First-principles data

Calculations on the (10-10) surface of Ti3Pd4In2 (P-3m1) (15.4 Å film) with HSE06 (remark: doubtful: it includes the strain energy of another functional's geometry) yield a surface energy γ of 1.55 J/m2.